With r²SCAN, we obtain for AuBi3Ag3Sb (Pmm2) a DOS within ~0.2 eV of EF of 0.331 states/eV per atom.

With WC, we obtain for Ni9CoFeMn (Amm2) a calculated Eg of 0.00 eV.

With r²SCAN+rVV10, we obtain for Zr4O7Te (Pmm2) (under uniaxial strain of +2.4% in the [010] direction) a DOS within ~0.4 eV of EF of 0.060 states/eV per atom.

With LDA, we obtain for TiSrO2Se (Pmm2) (at 2.5 GPa) a volume per atom of 16.1 Å^3/atom.

With r²SCAN, we obtain for Ta6CN2 (P312) (biaxially strained by +1.6% in the (10-10) plane, cell otherwise fixed) a DOS within ~0.2 eV of EF of 0.296 states/eV per atom, a strain energy of 14.41 meV atom⁻¹ and an average in-plane stress (σxx + σyy)/2 (tensile > 0) of 10.40 GPa.

Calculations on Nb2LiNaO6 (R3) with GLLB-SC yield a harmonic mean of the directional hole effective masses of 3.169 mₑ.

With GFN1-xTB (tight binding), we obtain for a nanosheet of WNbS4 a DOS within ~0.2 eV of EF of 0.769 states/eV per atom.

With GGA-PBEsol, we obtain for chalcopyrite TlCuSe2 ((001) in-plane biaxial strain of +0.75%) a (001) out-of-plane strain of -1.021 %.